Relaxed structures from a DFT study of O on C's site at the triple Shockley stacking fault (5,3) on (0001) in SiC (P63mc); 4H polytype

They can include metastable forms, forms that only their symmetry keeps from distorting, and reference structures, such as a clean host or a free molecule. Many lattices were held, and may come from another functional. Learned potentials proposed many of the starting structures, and made any amorphous part.

A periodic cell with the fault and a point defect at one site (143 C, 1 O and 144 Si atoms), relaxed in r2SCAN:
288
Lattice="9.2277 -5.3276 0 0 10.6552 0 -1.538 -0.8879 30.1988" pbc="T T T"
Si 7.684 -2.668 0.007
Si 3.07 -0.004 0.008
Si 6.146 -0.004 0.008
Si 9.222 -0.003 0.007
Si 1.532 2.66 0.008
Si 4.608 2.66 0.008
Si 7.684 2.66 0.006
Si 3.07 5.324 0.008
Si 6.146 5.324 0.006
Si 9.222 5.324 0.007
Si 1.532 7.988 0.007
Si 4.608 7.987 0.007
C 4.61 -2.667 1.901
C 7.686 -2.667 1.901
C -0.003 -0.003 1.901
C 3.072 -0.003 1.902
C 6.148 -0.003 1.902
C 1.534 2.661 1.902
C 4.61 2.661 1.902
C 7.686 2.661 1.901
C -0.004 5.325 1.901
C 3.072 5.325 1.902
C 6.148 5.325 1.901
C 1.534 7.989 1.901
Si 6.149 -3.554 2.524
Si 1.535 -0.89 2.524
Si 4.611 -0.891 2.524
Si 7.686 -0.891 2.525
Si -0.003 1.773 2.524
Si 3.073 1.773 2.525
Si 6.149 1.773 2.524
Si 1.535 4.437 2.524
Si 4.611 4.437 2.524
Si 7.687 4.437 2.524
Si -0.003 7.101 2.524
Si 3.073 7.101 2.524
C 6.151 -3.554 4.412
C 1.537 -0.89 4.413
C 4.613 -0.89 4.413
C 7.689 -0.89 4.413
C -0.001 1.774 4.413
C 3.075 1.774 4.413
C 6.151 1.774 4.413
C 1.537 4.438 4.413
C 4.613 4.438 4.413
C 7.688 4.438 4.412
C -0.001 7.102 4.412
C 3.075 7.102 4.413
Si 7.689 -4.441 5.042
Si 3.075 -1.777 5.042
Si 6.151 -1.778 5.043
Si 1.537 0.886 5.043
Si 4.613 0.886 5.043
Si 7.689 0.886 5.043
Si -0.001 3.55 5.042
Si 3.075 3.55 5.043
Si 6.151 3.55 5.042
Si 1.537 6.214 5.043
Si 4.613 6.214 5.043
Si -0.001 8.878 5.042
C 7.691 -4.44 6.937
C 3.077 -1.777 6.937
C 6.153 -1.777 6.937
C 1.54 0.887 6.937
C 4.615 0.887 6.937
C 7.691 0.887 6.937
C 0.001 3.551 6.936
C 3.077 3.551 6.937
C 6.153 3.551 6.937
C 1.539 6.215 6.937
C 4.615 6.215 6.937
C 0.001 8.878 6.937
Si 6.153 -3.552 7.56
Si 1.539 -0.888 7.56
Si 4.615 -0.889 7.559
Si 7.691 -0.889 7.56
Si 0.002 1.775 7.56
Si 3.078 1.776 7.561
Si 6.154 1.776 7.56
Si 1.539 4.439 7.559
Si 4.616 4.439 7.56
Si 7.691 4.439 7.56
Si 0.001 7.103 7.56
Si 3.077 7.103 7.56
C 6.155 -3.552 9.45
C 1.541 -0.887 9.449
C 4.617 -0.888 9.448
C 7.693 -0.888 9.449
C 0.004 1.776 9.449
C 6.156 1.776 9.449
C 1.541 4.44 9.448
C 4.618 4.44 9.449
C 7.693 4.44 9.449
C 0.003 7.103 9.45
C 3.079 7.104 9.449
C 3.08 1.777 9.45
Si 4.617 -2.663 10.074
Si 7.693 -2.664 10.074
Si 0.003 0 10.073
Si 3.08 0.001 10.074
Si 6.155 0 10.073
Si 1.542 2.664 10.074
Si 4.619 2.665 10.076
Si 7.693 2.665 10.075
Si 0.003 5.327 10.074
Si 3.08 5.328 10.073
Si 6.156 5.328 10.075
Si 1.541 7.992 10.074
C 4.618 -2.662 11.963
C 7.695 -2.663 11.964
C 0.005 0.001 11.963
C 3.082 0.002 11.963
C 6.157 0.002 11.96
C 1.544 2.666 11.963
C 4.623 2.667 11.967
C 7.696 2.665 11.965
C 0.005 5.328 11.963
C 3.082 5.329 11.961
C 6.157 5.329 11.966
C 1.543 7.993 11.964
Si 7.696 -4.439 12.589
Si 3.081 -1.774 12.589
Si 6.157 -1.773 12.586
Si 1.543 0.889 12.585
Si 4.621 0.89 12.588
Si 7.695 0.888 12.588
Si 0.006 3.552 12.589
Si 3.083 3.554 12.588
Si 6.161 3.555 12.595
Si 1.544 6.216 12.586
Si 4.618 6.217 12.588
Si 0.005 8.881 12.589
C 7.698 -4.437 14.482
C 3.083 -1.772 14.48
C 6.158 -1.771 14.473
C 1.544 0.89 14.474
C 4.623 0.891 14.475
C 7.697 0.889 14.475
C 0.008 3.553 14.48
C 3.085 3.555 14.475
C 6.166 3.558 14.491
C 1.546 6.217 14.473
C 4.62 6.218 14.475
C 0.008 8.882 14.482
Si 6.155 -3.545 15.097
Si 1.546 -0.885 15.097
Si 4.623 -0.883 15.102
Si 7.695 -0.885 15.103
Si 0.008 1.779 15.097
Si 3.084 1.779 15.095
Si 6.161 1.777 15.107
Si 1.548 4.443 15.102
Si 4.621 4.444 15.107
Si 7.706 4.447 15.116
Si 0.009 7.101 15.098
Si 3.083 7.104 15.103
C 6.156 -3.545 16.979
C 1.549 -0.882 17.002
C 4.624 -0.883 16.987
C 7.697 -0.887 16.99
C 0.012 1.781 17.002
C 3.083 1.779 16.977
C 6.163 1.781 16.989
C 1.548 4.444 16.987
C 4.625 4.444 16.989
C 7.721 4.456 17.039
C 0.009 7.102 16.979
C 3.082 7.107 16.99
Si 4.62 -2.659 17.624
Si 7.687 -2.661 17.614
Si 0.039 0.021 17.579
Si 3.099 0.01 17.617
Si 6.16 0.004 17.635
Si 1.559 2.677 17.617
Si 4.619 2.665 17.621
Si 7.705 2.657 17.628
Si 0.008 5.329 17.624
Si 3.085 5.33 17.635
Si 6.155 5.342 17.628
Si 1.541 7.986 17.614
O 0.261 0.15 19.389
C 4.614 -2.663 19.514
C 7.704 -2.697 19.504
C 3.089 0.005 19.509
C 6.151 -0.009 19.52
C 4.589 2.648 19.494
C 7.71 2.61 19.488
C 1.55 2.671 19.509
C 0.002 5.326 19.514
C 3.069 5.33 19.52
C 6.116 5.371 19.487
C 1.518 8.019 19.504
Si 6.147 -3.555 20.147
Si 1.61 -0.899 20.141
Si 4.627 -0.893 20.146
Si 7.69 -0.886 20.144
Si 0.027 1.843 20.142
Si 3.084 1.78 20.146
Si 1.541 4.452 20.146
Si -0.005 7.1 20.147
Si 3.078 7.102 20.144
Si 6.137 1.812 20.178
Si 4.638 4.407 20.178
Si 7.159 4.132 20.377
C 6.146 -3.561 22.028
C 1.517 -0.877 21.993
C 4.603 -0.898 22.026
C 7.685 -0.902 22.023
C -0.001 1.751 21.993
C 3.073 1.774 22.03
C 1.524 4.434 22.026
C -0.009 7.102 22.028
C 3.062 7.105 22.023
C 6.141 1.732 22.056
C 7.707 4.449 22.104
C 4.571 4.451 22.056
Si 3.067 -1.781 22.641
Si -0.009 3.546 22.641
Si 6.126 3.536 22.606
Si 7.687 -4.447 22.662
Si 6.144 -1.781 22.656
Si 1.537 0.886 22.653
Si 4.61 0.872 22.669
Si 7.677 0.873 22.664
Si 3.06 3.556 22.669
Si 1.53 6.21 22.656
Si 4.594 6.21 22.664
Si -0.007 8.88 22.662
C 7.68 -4.44 24.543
C 3.059 -1.778 24.531
C 6.142 -1.78 24.54
C 1.525 0.88 24.534
C 4.598 0.88 24.55
C 7.685 0.88 24.545
C -0.01 3.538 24.531
C 3.062 3.542 24.55
C 6.132 3.54 24.537
C 1.53 6.208 24.54
C 4.605 6.215 24.545
C -0.005 8.871 24.543
Si 4.604 -2.667 25.169
Si 7.677 -2.67 25.173
Si -0.012 -0.007 25.167
Si 3.064 -0.005 25.173
Si 6.142 -0.003 25.171
Si 1.528 2.656 25.173
Si 4.605 2.658 25.176
Si 7.673 2.661 25.165
Si -0.008 5.32 25.169
Si 3.069 5.32 25.171
Si 6.141 5.314 25.165
Si 1.526 7.983 25.173
C 4.604 -2.666 27.063
C 7.682 -2.667 27.065
C -0.008 -0.005 27.062
C 3.065 -0.006 27.065
C 6.144 -0.004 27.065
C 1.527 2.657 27.065
C 4.603 2.657 27.07
C 7.682 2.659 27.063
C -0.006 5.32 27.063
C 3.068 5.322 27.065
C 6.144 5.323 27.063
C 1.531 7.986 27.065
Si 7.681 -4.445 27.686
Si 3.067 -1.781 27.69
Si 6.144 -1.779 27.688
Si 1.528 0.882 27.689
Si 4.605 0.883 27.689
Si 7.683 0.884 27.686
Si -0.008 3.546 27.69
Si 3.068 3.546 27.689
Si 6.143 3.547 27.687
Si 1.531 6.21 27.688
Si 4.607 6.211 27.686
Si -0.009 8.874 27.686
C 7.684 -4.443 29.575
C 3.07 -1.78 29.577
C 6.145 -1.78 29.576
C 1.532 0.884 29.576
C 4.607 0.883 29.576
C 7.684 0.884 29.574
C -0.006 3.548 29.577
C 3.069 3.548 29.576
C 6.146 3.548 29.576
C 1.532 6.211 29.576
C 4.608 6.212 29.574
C -0.006 8.876 29.575

A periodic cell with the fault and a point defect at one site (143 C, 1 O and 144 Si atoms), relaxed in r2SCAN:
288
Lattice="9.2277 -5.3276 0 0 10.6552 0 -1.538 -0.8879 30.1988" pbc="T T T"
Si 9.226 -5.318 0.009
Si 4.612 -2.653 0.01
Si 7.688 -2.654 0.009
Si 3.074 0.01 0.009
Si 6.149 0.01 0.009
Si 9.225 0.01 0.009
Si 1.536 2.673 0.009
Si 4.612 2.674 0.009
Si 7.687 2.673 0.01
Si 3.074 5.338 0.009
Si 6.15 5.338 0.009
Si 1.536 8.001 0.01
C 4.614 -2.658 1.903
C 7.69 -2.658 1.902
C 0 0.005 1.902
C 3.076 0.006 1.902
C 6.151 0.006 1.902
C 1.538 2.67 1.902
C 4.614 2.67 1.902
C 7.689 2.669 1.903
C -0.001 5.333 1.902
C 3.076 5.334 1.902
C 6.152 5.334 1.901
C 1.538 7.997 1.902
Si 6.152 -3.546 2.526
Si 1.538 -0.883 2.526
Si 4.614 -0.883 2.526
Si 7.69 -0.883 2.525
Si 0 1.781 2.525
Si 3.076 1.781 2.525
Si 6.151 1.781 2.526
Si 1.538 4.445 2.525
Si 4.614 4.445 2.525
Si 7.69 4.445 2.526
Si 0 7.108 2.526
Si 3.076 7.109 2.526
C 6.154 -3.55 4.412
C 1.54 -0.887 4.412
C 4.616 -0.887 4.412
C 7.691 -0.887 4.412
C 0.002 1.777 4.412
C 3.078 1.777 4.412
C 6.154 1.777 4.412
C 1.54 4.441 4.412
C 4.616 4.441 4.412
C 7.692 4.441 4.412
C 0.002 7.105 4.412
C 3.078 7.105 4.412
Si 7.692 -4.439 5.042
Si 3.078 -1.775 5.043
Si 6.154 -1.775 5.043
Si 1.54 0.888 5.043
Si 4.616 0.889 5.043
Si 7.692 0.888 5.043
Si 0.002 3.552 5.043
Si 3.078 3.552 5.043
Si 6.154 3.552 5.043
Si 1.54 6.216 5.043
Si 4.616 6.216 5.043
Si 0.002 8.88 5.043
C 7.695 -4.444 6.935
C 3.08 -1.78 6.935
C 6.156 -1.779 6.936
C 1.542 0.884 6.936
C 4.618 0.884 6.935
C 7.693 0.884 6.936
C 0.004 3.548 6.936
C 3.08 3.548 6.936
C 6.156 3.548 6.935
C 1.542 6.212 6.936
C 4.618 6.212 6.935
C 0.004 8.875 6.936
Si 6.157 -3.556 7.558
Si 1.542 -0.893 7.56
Si 4.618 -0.892 7.559
Si 7.694 -0.892 7.56
Si 0.005 1.772 7.56
Si 3.08 1.772 7.56
Si 6.156 1.772 7.559
Si 1.542 4.435 7.56
Si 4.618 4.435 7.559
Si 7.694 4.435 7.559
Si 0.004 7.098 7.56
Si 3.081 7.099 7.559
C 6.16 -3.561 9.445
C 1.544 -0.897 9.447
C 4.62 -0.896 9.446
C 7.696 -0.896 9.448
C 0.006 1.768 9.447
C 3.081 1.768 9.447
C 6.157 1.768 9.446
C 1.544 4.432 9.448
C 4.62 4.432 9.447
C 7.696 4.431 9.446
C 0.006 7.094 9.447
C 3.083 7.095 9.446
Si 4.623 -2.674 10.069
Si 7.697 -2.673 10.073
Si 0.007 -0.009 10.072
Si 3.082 -0.009 10.072
Si 6.158 -0.009 10.073
Si 1.544 2.655 10.074
Si 4.619 2.655 10.073
Si 7.695 2.654 10.072
Si 0.006 5.317 10.076
Si 3.082 5.319 10.073
Si 6.159 5.318 10.071
Si 1.544 7.981 10.072
C 4.627 -2.679 11.954
C 7.699 -2.677 11.961
C 0.008 -0.013 11.96
C 3.084 -0.013 11.96
C 6.159 -0.012 11.961
C 7.697 2.649 11.958
C 1.545 2.652 11.962
C 4.62 2.652 11.961
C 0.007 5.312 11.967
C 3.084 5.315 11.961
C 6.161 5.314 11.959
C 1.547 7.976 11.959
Si 7.698 -4.453 12.585
Si 3.091 -1.794 12.575
Si 6.161 -1.788 12.585
Si 1.546 0.876 12.585
Si 4.621 0.876 12.589
Si 7.697 0.874 12.589
Si 0.008 3.534 12.595
Si 3.083 3.54 12.589
Si 6.159 3.537 12.583
Si 1.546 6.2 12.59
Si 4.624 6.201 12.584
Si 0.008 8.863 12.581
C 7.698 -4.456 14.473
C 3.1 -1.803 14.456
C 6.164 -1.791 14.471
C 1.548 0.871 14.474
C 4.621 0.874 14.478
C 7.698 0.872 14.477
C 0.008 3.526 14.491
C 3.083 3.537 14.477
C 6.159 3.533 14.47
C 1.545 6.195 14.48
C 4.627 6.197 14.47
C 0.011 8.861 14.466
Si 6.161 -3.564 15.099
Si 1.568 -0.917 15.063
Si 4.628 -0.905 15.096
Si 7.698 -0.904 15.107
Si 0.006 1.746 15.113
Si 3.083 1.764 15.105
Si 6.161 1.761 15.106
Si 1.545 4.419 15.114
Si 4.623 4.423 15.1
Si 7.694 4.42 15.084
Si 0.007 7.087 15.103
Si 3.09 7.08 15.095
C 1.59 -0.932 16.931
C 6.159 -3.562 16.984
C 4.63 -0.905 16.984
C 7.7 -0.905 16.99
C 0.001 1.716 17.034
C 3.078 1.765 16.993
C 6.161 1.765 16.993
C 1.539 4.41 17.003
C 4.626 4.423 16.985
C 7.694 4.421 16.973
C 0.005 7.09 16.992
C 3.093 7.071 16.98
Si 0.047 -0.101 17.499
Si 4.62 -2.68 17.621
Si 7.686 -2.675 17.643
Si 3.096 -0.013 17.595
Si 6.162 -0.007 17.626
Si 4.62 2.651 17.625
Si 7.696 2.655 17.641
Si 0.003 5.313 17.629
Si 3.084 5.298 17.626
Si 6.158 5.324 17.613
Si 1.561 7.95 17.606
Si 1.529 2.631 17.654
O 0.184 -0.581 19.152
C 4.599 -2.663 19.513
C 7.623 -2.584 19.518
C 3.06 -0.007 19.488
C 6.137 0.037 19.516
C 1.473 2.614 19.543
C 4.596 2.661 19.515
C 7.696 2.724 19.535
C -0.01 5.332 19.519
C 3.076 5.29 19.517
C 6.153 5.351 19.495
C 1.579 7.915 19.503
Si 6.14 -3.532 20.137
Si 1.617 -0.996 20.086
Si 4.614 -0.881 20.133
Si 7.669 -0.85 20.148
Si 3.043 1.772 20.142
Si 6.153 1.813 20.144
Si 4.623 4.431 20.137
Si -0.007 7.109 20.14
Si 3.093 7.057 20.142
Si 1.512 4.412 20.15
Si 7.741 4.592 20.162
Si -0.168 1.797 20.268
C 6.15 -3.539 22.028
C 1.502 -0.864 21.962
C 4.605 -0.872 22.019
C 7.68 -0.859 22.037
C 3.066 1.784 22.025
C 6.146 1.797 22.03
C 1.533 4.456 22.035
C 4.616 4.452 22.024
C 7.701 4.465 22.042
C -0.002 7.117 22.028
C 3.075 7.111 22.026
C -0.014 1.847 22.128
Si 3.065 -1.76 22.63
Si 1.517 0.918 22.65
Si 7.691 -4.414 22.681
Si 6.147 -1.759 22.655
Si 4.608 0.905 22.651
Si 7.682 0.911 22.66
Si -0.007 3.597 22.692
Si 3.072 3.565 22.652
Si 6.155 3.571 22.651
Si 1.534 6.229 22.655
Si 4.614 6.228 22.657
Si -0.011 8.891 22.651
C 3.062 -1.755 24.523
C 6.144 -1.758 24.541
C 1.531 0.9 24.538
C 4.608 0.904 24.539
C 7.684 0.911 24.546
C 3.07 3.566 24.54
C 6.147 3.573 24.542
C 1.533 6.234 24.543
C 4.607 6.231 24.543
C -0.002 8.899 24.538
C 7.677 -4.42 24.562
C -0.009 3.59 24.572
Si 4.605 -2.646 25.165
Si 7.683 -2.642 25.183
Si -0.007 0.018 25.174
Si 3.069 0.018 25.168
Si 6.146 0.019 25.173
Si 1.529 2.682 25.173
Si 4.609 2.68 25.171
Si 7.684 2.685 25.172
Si 3.069 5.343 25.173
Si 6.144 5.345 25.181
Si -0.006 5.355 25.189
Si 1.532 8.009 25.17
C 4.607 -2.648 27.061
C 7.683 -2.648 27.073
C -0.004 0.014 27.067
C 3.072 0.013 27.063
C 6.148 0.015 27.066
C 1.534 2.677 27.066
C 4.61 2.677 27.065
C 7.686 2.681 27.066
C -0.004 5.349 27.077
C 3.07 5.341 27.066
C 6.145 5.341 27.072
C 1.535 8.007 27.064
Si 7.685 -4.426 27.692
Si 3.071 -1.761 27.689
Si 6.146 -1.761 27.69
Si 1.534 0.901 27.69
Si 4.61 0.901 27.689
Si 7.685 0.905 27.693
Si -0.004 3.568 27.691
Si 3.072 3.564 27.689
Si 6.147 3.566 27.691
Si 1.535 6.232 27.693
Si 4.608 6.23 27.69
Si -0.004 8.894 27.69
C 7.688 -4.43 29.578
C 3.073 -1.765 29.576
C 6.148 -1.765 29.577
C 1.536 0.898 29.576
C 4.611 0.898 29.576
C 7.686 0.899 29.579
C -0.002 3.562 29.578
C 3.074 3.562 29.576
C 6.149 3.561 29.578
C 1.537 6.227 29.579
C 4.611 6.227 29.577
C -0.002 8.889 29.577

A periodic cell with the fault and a point defect at one site (143 C, 1 O and 144 Si atoms), relaxed in r2SCAN:
288
Lattice="9.2277 -5.3276 0 0 10.6552 0 -1.538 -0.8879 30.1988" pbc="T T T"
Si 7.691 -2.681 0.008
Si 3.076 -0.016 0.008
Si 6.153 -0.017 0.009
Si 1.538 2.647 0.008
Si 4.614 2.647 0.008
Si 7.691 2.646 0.007
Si 0.001 5.31 0.009
Si 3.075 5.31 0.008
Si 6.151 5.31 0.009
Si 1.538 7.974 0.007
Si 4.614 7.974 0.008
Si 0 10.639 0.008
C 4.614 -2.672 1.9
C 7.69 -2.672 1.9
C 0 -0.008 1.9
C 3.077 -0.007 1.9
C 6.153 -0.008 1.9
C 1.539 2.656 1.9
C 4.614 2.656 1.9
C 7.691 2.656 1.9
C 0.001 5.319 1.901
C 3.076 5.319 1.9
C 6.152 5.319 1.9
C 1.539 7.984 1.899
Si 6.152 -3.558 2.525
Si 1.539 -0.894 2.525
Si 4.614 -0.894 2.525
Si 7.691 -0.895 2.526
Si 0.001 1.77 2.525
Si 3.077 1.77 2.525
Si 6.152 1.769 2.525
Si 1.539 4.433 2.526
Si 4.614 4.433 2.526
Si 7.69 4.433 2.525
Si 0.001 7.097 2.525
Si 3.076 7.097 2.525
C 6.152 -3.549 4.411
C 1.539 -0.885 4.411
C 4.615 -0.885 4.411
C 7.69 -0.886 4.411
C 0.001 1.778 4.411
C 3.077 1.778 4.411
C 6.152 1.778 4.411
C 1.539 4.442 4.411
C 4.614 4.442 4.411
C 7.69 4.442 4.411
C 0.001 7.106 4.411
C 3.076 7.106 4.411
Si 7.69 -4.435 5.043
Si 3.077 -1.772 5.043
Si 6.152 -1.772 5.043
Si 1.539 0.892 5.043
Si 4.615 0.892 5.043
Si 7.69 0.892 5.043
Si 0.001 3.556 5.043
Si 3.077 3.556 5.043
Si 6.152 3.556 5.043
Si 1.539 6.22 5.043
Si 4.614 6.22 5.043
Si 0.001 8.884 5.042
C 7.69 -4.426 6.935
C 3.077 -1.762 6.935
C 6.152 -1.762 6.935
C 1.539 0.902 6.935
C 4.615 0.901 6.935
C 7.691 0.902 6.934
C 0.001 3.565 6.935
C 3.077 3.565 6.935
C 6.153 3.565 6.936
C 1.539 6.23 6.935
C 4.614 6.229 6.935
C 0.001 8.895 6.934
Si 6.151 -3.537 7.561
Si 1.539 -0.872 7.56
Si 4.615 -0.873 7.561
Si 7.69 -0.873 7.559
Si 0.001 1.791 7.56
Si 3.078 1.791 7.561
Si 6.153 1.791 7.561
Si 1.539 4.455 7.559
Si 4.614 4.454 7.561
Si 7.69 4.455 7.56
Si 0.001 7.121 7.559
Si 3.076 7.119 7.561
C 6.151 -3.528 9.448
C 1.54 -0.863 9.447
C 4.615 -0.865 9.448
C 7.691 -0.863 9.444
C 0.001 1.8 9.447
C 3.079 1.8 9.448
C 6.154 1.8 9.449
C 1.539 4.464 9.445
C 4.614 4.463 9.448
C 7.69 4.465 9.447
C 0.001 7.132 9.443
C 3.076 7.128 9.448
Si 4.613 -2.638 10.078
Si 7.689 -2.638 10.072
Si 0.001 0.025 10.074
Si 3.078 0.025 10.075
Si 6.153 0.025 10.074
Si 1.54 2.689 10.072
Si 4.617 2.689 10.077
Si 7.691 2.692 10.075
Si 0.001 5.358 10.066
Si 3.076 5.352 10.075
Si 6.151 5.353 10.075
Si 1.538 8.019 10.075
C 0.001 5.372 11.947
C 4.61 -2.63 11.967
C 7.689 -2.629 11.957
C 0.001 0.034 11.962
C 3.079 0.034 11.961
C 6.154 0.033 11.962
C 1.54 2.698 11.958
C 4.619 2.698 11.967
C 7.692 2.702 11.964
C 3.075 5.36 11.962
C 6.15 5.362 11.962
C 1.538 8.029 11.963
Si 7.688 -4.406 12.585
Si 3.072 -1.737 12.597
Si 6.151 -1.742 12.589
Si 1.541 0.922 12.585
Si 4.617 0.921 12.59
Si 7.692 0.927 12.584
Si 0.001 3.6 12.567
Si 3.078 3.585 12.589
Si 6.157 3.591 12.597
Si 4.612 6.249 12.59
Si 1.537 6.255 12.584
Si 0.001 8.918 12.595
C 0.001 3.62 14.436
C 7.69 -4.397 14.47
C 3.065 -1.728 14.492
C 6.149 -1.738 14.478
C 1.538 0.931 14.47
C 4.619 0.926 14.477
C 7.691 0.936 14.471
C 3.08 3.59 14.478
C 6.163 3.6 14.492
C 1.538 6.263 14.471
C 4.61 6.254 14.477
C 0.001 8.923 14.488
Si 0 1.85 15.049
Si 6.15 -3.518 15.099
Si 1.521 -0.834 15.132
Si 4.61 -0.849 15.109
Si 7.689 -0.839 15.086
Si 3.079 1.81 15.099
Si 6.155 1.82 15.105
Si 1.54 4.489 15.086
Si 4.619 4.479 15.109
Si 7.708 4.493 15.132
Si 0 7.147 15.107
Si 3.073 7.148 15.105
C 0 1.92 16.883
C 6.149 -3.525 16.987
C 4.605 -0.853 17
C 1.503 -0.82 17.042
C 7.68 -0.828 16.972
C 3.079 1.803 16.987
C 6.156 1.821 16.991
C 1.549 4.5 16.972
C 4.624 4.475 17
C 7.726 4.507 17.042
C 0.001 7.143 16.999
C 3.073 7.149 16.991
Si 4.614 -2.638 17.621
Si 7.677 -2.599 17.576
Si 3.056 0.024 17.637
Si 6.142 0.038 17.617
Si 1.551 2.728 17.576
Si 4.614 2.69 17.621
Si 7.696 2.704 17.637
Si 0 5.359 17.613
Si 3.087 5.366 17.617
Si 6.172 5.352 17.637
Si 1.533 8.032 17.637
Si 0 0.236 17.659
C 4.619 -2.689 19.516
C 7.662 -2.64 19.467
C 3.007 -0.031 19.538
C 6.12 -0.024 19.511
C 4.609 2.638 19.516
C 7.66 2.576 19.527
C 1.566 2.688 19.467
C 0 5.302 19.507
C 3.109 5.303 19.511
C 6.222 5.297 19.538
C 1.568 7.903 19.527
O 0 -0.639 19.94
Si 0 1.763 19.91
Si 6.172 -3.565 20.136
Si 4.594 -0.92 20.148
Si 7.677 -0.899 20.127
Si 6.123 1.724 20.146
Si 3.056 1.762 20.136
Si 1.551 4.429 20.127
Si 4.635 4.408 20.147
Si 0 7.054 20.147
Si 3.105 7.052 20.146
Si 1.583 -1.06 20.247
Si 7.646 4.268 20.247
C 0 1.69 21.903
C 6.157 -3.584 22.021
C 4.612 -0.928 22.034
C 7.689 -0.926 22.012
C 3.071 1.744 22.021
C 6.141 1.731 22.036
C 1.539 4.402 22.012
C 4.616 4.4 22.034
C 0 7.062 22.032
C 3.087 7.058 22.036
C 1.569 -0.959 22.09
C 7.66 4.369 22.09
Si 7.695 -4.485 22.627
Si 1.533 0.843 22.627
Si 0 3.484 22.595
Si 3.099 -1.831 22.692
Si 6.156 -1.812 22.651
Si 4.604 0.849 22.658
Si 7.687 0.845 22.654
Si 3.072 3.516 22.651
Si 6.129 3.496 22.692
Si 1.541 6.173 22.654
Si 4.624 6.176 22.658
Si 0 8.825 22.686
C 7.696 -4.475 24.524
C 6.154 -1.811 24.538
C 7.688 0.849 24.539
C 1.532 0.853 24.524
C 4.608 0.852 24.543
C 0 3.502 24.504
C 3.074 3.517 24.538
C 1.54 6.177 24.539
C 4.62 6.18 24.543
C 3.085 -1.82 24.564
C 6.143 3.507 24.564
C 0 8.837 24.56
Si 4.623 -2.701 25.183
Si 7.694 -2.701 25.16
Si 0 -0.034 25.169
Si 3.071 -0.035 25.171
Si 6.149 -0.035 25.172
Si 1.535 2.627 25.16
Si 4.605 2.626 25.183
Si 7.688 2.623 25.183
Si 0 5.283 25.156
Si 3.079 5.292 25.172
Si 6.157 5.293 25.171
Si 1.54 7.951 25.183
C 4.618 -2.693 27.071
C 7.692 -2.691 27.057
C 0 -0.027 27.062
C 3.073 -0.027 27.064
C 6.15 -0.028 27.064
C 1.537 2.636 27.057
C 4.61 2.635 27.071
C 7.689 2.633 27.071
C 0 5.295 27.054
C 3.078 5.3 27.064
C 6.155 5.301 27.064
C 1.539 7.961 27.071
Si 7.692 -4.465 27.688
Si 3.077 -1.803 27.691
Si 6.155 -1.802 27.689
Si 1.537 0.863 27.687
Si 4.612 0.86 27.691
Si 7.691 0.858 27.688
Si 0 3.524 27.685
Si 3.073 3.525 27.689
Si 6.151 3.525 27.691
Si 1.538 6.186 27.688
Si 4.616 6.188 27.691
Si 0 8.853 27.69
C 7.691 -4.457 29.574
C 3.077 -1.794 29.576
C 6.154 -1.794 29.575
C 1.538 0.87 29.574
C 4.614 0.869 29.576
C 7.691 0.868 29.574
C 0 3.533 29.572
C 3.075 3.533 29.575
C 6.152 3.534 29.576
C 1.538 6.195 29.574
C 4.615 6.196 29.576
C 0 8.862 29.575
